First-principles data

Compound, Theory, Remark, new Mo–Si bond length in the first product [angstrom], Mo–Si Mayer bond order in the first product (new bond), Hirshfeld atomic charge of molybdenum in product 1 [e]
reaction of MoO2I2 with Si2Cl6 to form MoO2(SiCl3)I and SiCl3I in the gas phase, ωB97X-D3(BJ), "a species has a lower, rearranged form", 2.53, 0.89, 0.70